## a 2-atom Mo cluster on monolayer MoTe2, lowest heaped or upright form
r²SCAN+rVV10 results
remark: the cluster lies on the sheet's other side
minimum Mo–Mo distance within the cluster: 2.59 angstrom
shortest bond length to surface Mo: 2.49 angstrom
Q_Bader of the cluster: 0.93 e
net spin magnetization of the cluster by Hirshfeld partitioning: 2.1 μB
cluster–support adhesion energy, E_adh (gas-phase cluster fixed in the adsorbed geometry as reference, positive for binding): 2.64 eV

## a 5-atom Mo cluster on bare monoclinic WO3(001), lowest flat-lying form
r²SCAN+rVV10 results
remark: the flat form isn't level
minimum Mo–Mo distance within the cluster: 2.22 angstrom
shortest bond length to surface O: 1.96 angstrom
Q_Bader of the cluster: 3.30 e
net spin magnetization of the cluster by Hirshfeld partitioning: 0.3 μB
cluster–support adhesion energy, E_adh (gas-phase cluster fixed in the adsorbed geometry as reference, positive for binding): 11.19 eV